Simulation summary

HfNi2B2 (#139), Zr(Hf) defect, 1 in every 5 substituted by r²SCAN -> near-Fermi-level density of states (DOS, window half-width ≈ 0.4 eV) 0.517 states/eV per atom
ordered TaW2.5Mo0.5 (#55) by TM -> near-Fermi-level density of states (DOS, window half-width ≈ 0.4 eV) 0.423 states/eV per atom
L21 Co2FeAl, Sb(Co) defect, 1 in every 16 substituted by OFR2 -> near-Fermi-level density of states (DOS, window half-width ≈ 0.4 eV) 0.402 states/eV per atom, spin polarization near the Fermi level -13.14 %, net spin magnetization integrated over the cell 41.85 μB, maximum site-projected spin moment 2.857 μB
Pd2AuSn4 (#166), neutral Sn(Au) defect, 28-atom supercell by r²SCAN+rVV10 -> near-Fermi-level density of states (DOS, window half-width ≈ 0.4 eV) 0.335 states/eV per atom
ZrFe4Si2 (#136) by MS-PBEl -> near-Fermi-level density of states (DOS, window half-width ≈ 0.4 eV) 0.764 states/eV per atom, spin polarization near the Fermi level -14.71 %, maximum site-projected spin moment 2.125 μB
Mg2Ga (R32) by HSEsol (remark: doubtful) -> near-Fermi-level density of states (DOS, window half-width ≈ 0.4 eV) 0.303 states/eV per atom
Sc2AgAl2 (P4/mbm), neutral Ag-on-Sc antisite, 30-atom cell by GGA-PBEsol -> near-Fermi-level density of states (DOS, window half-width ≈ 0.4 eV) 0.688 states/eV per atom
BaNi2Ga2 (#139), neutral B(i) defect, 25-atom supercell by HISS -> near-Fermi-level density of states (DOS, window half-width ≈ 0.4 eV) 0.437 states/eV per atom